Pt$_3$Ge$_2$ (No. 62) by r2SCAN -> interband ε2 (0.5 eV) 61, interband ε2 (0.75 eV) 48, interband ε2 (1 eV) 40, interband ε2 (1.25 eV) 31, interband ε2 (1.5 eV) 25, interband ε2 (2 eV) 19